DFT results

V3TaO8 in Pmmm | PBE | density of states within about 0.4 eV of the Fermi energy: 0.542 states/eV per atom | spin polarization near EF: 93.78 % | largest atomic spin magnetic moment: 1.373 μ_B